{"formula": "gaseous Ti(O)H2⁺", "case": "doublet, rearranged, cation of: dihydridooxotitanium", "xc": "ωB97X-D3(BJ)", "Ti-O distance [Å]": 1.709, "shortest Ti-H distance [Å]": 1.668}
{"formula": "a-In-Zn-O (cation ratio In:Zn = 1:3)", "case": "O atom (bonded to 1 In and 3 Zn; 3.78 Å from the defect) at interstitial H (charge -1; as a hydroxyl; nearest metals Zn at 2.0 Å, Zn at 2.2 Å, Zn at 2.6 Å, In at 2.6 Å and Zn at 2.7 Å)", "xc": "r2SCAN", "remark": "such values missed their lab check; a learned potential made the glass; it may ionize in a larger cell; metals trap two of the electrons, and in HSE06 such forms are almost never as stable as charge +1", "quadrupole coupling C_Q of ¹⁷O [MHz]": 2.55, "field-gradient asymmetry η": 0.39}